{"formula": "beta-silicon nitride", "case": "P-for-Si substitution", "xc": "DD-RSH-CAM", "dNN(P–N) at q = +1 [Å]": 1.65, "magnitude of the P displacement from its lattice site for defect charge +1 [Å]": 0.01, "dNN(P–N) at q = -1 [Å]": 1.71, "magnitude of the P displacement from its lattice site for defect charge -1 [Å]": 1.40, "dNN(P–N) at q = -3 [Å]": 1.77, "magnitude of the P displacement from its lattice site for defect charge -3 [Å]": 1.78}
{"formula": "YAl3N4", "sg": "Cm", "case": "P on Al's site, an ordered alloy, on the 2a site with 4 N neighbours at a mean 1.96 Å", "xc": "r2SCAN", "dNN(P–N) at q = -3 [Å]": 1.78, "magnitude of the P displacement from its lattice site for defect charge -3 [Å]": 0.81}
{"formula": "orthorhombic silicon carbodiimide nitride", "sg": "Aea2", "case": "P-for-Si substitution", "xc": "HSE06", "dNN(P–N) at q = +1 [Å]": 1.61, "magnitude of the P displacement from its lattice site for defect charge +1 [Å]": 0.03, "dNN(P–N) at q = -1 [Å]": 1.73, "magnitude of the P displacement from its lattice site for defect charge -1 [Å]": 0.47}
{"formula": "orthorhombic disilicon dinitride oxide", "sg": "Cmc21", "case": "P-for-O substitution", "xc": "r2SCAN", "dNN(P–N) at q = +3 [Å]": 1.94, "magnitude of the P displacement from its lattice site for defect charge +3 [Å]": 2.05, "dNN(P–N) at q = +2 [Å]": 1.97, "magnitude of the P displacement from its lattice site for defect charge +2 [Å]": 1.27, "dNN(P–Si) at q = +1 [Å]": 2.10, "magnitude of the P displacement from its lattice site for defect charge +1 [Å]": 1.11}